ordered Mg0.4Cd0.6Se0.6Te0.4 [R3m]; SevenNet-0 (machine-learned potential) (remark: without LO-TO splitting); ω_max(Γ): 283 1/cm
CaMgZnAl [F-43m]; LAK; average DOS within approximately ±0.2 eV of the Fermi level: 0.270 states/eV per atom; average Fermi velocity: 10.27 10⁵ m/s
Ca3NbVO8 [Cm]; DFT (LDA); formation energy per atom: -3.2 eV/atom
Ni2CuGa [P4/mmm], +6.75% shear strain between [110] and [001]; HSEsol (remark: without LO-TO splitting); ω_max(Γ): 306 1/cm